DFT results

Q: What does DFT-r2SCAN give for ZnGa2TeS3 [P1] (remark: without LO-TO splitting)?
A: The top zone-centre optical mode is 344 1/cm.

Q: What does r2SCAN+SOC give for holes in double perovskite AlCa2NbO6?
A: The thermoelectric power (TEP) at 300 K with doping of 1e+18 per cubic centimetre is 794 μV/K, the thermoelectric power (TEP) at 300 K with doping of 1e+19 per cubic centimetre is 596 μV/K, the thermoelectric power (TEP) at 300 K with doping of 1e+20 per cubic centimetre is 398 μV/K and the thermoelectric power (TEP) at 300 K with doping of 1e+21 per cubic centimetre is 204 μV/K.